Calculations on the (310) facet of Sc2GeTe4 (space group I-42d, no. 122) with r²SCAN+rVV10 (remark: perhaps lowered by a distortion) yield a surface energy σ of 0.44 J m-2. Calculations on Ti3CBi (space group Cmcm) with DFT (r2SCAN) yield a mass per unit volume of 7.49 g/cc, an energy above the convex hull of competing phases of -9 meV atom⁻¹, a crystal binding energy relative to isolated atoms of 5.38 eV/atom and a total density of states (TDOS) at E_F of 0.57 per eV per atom.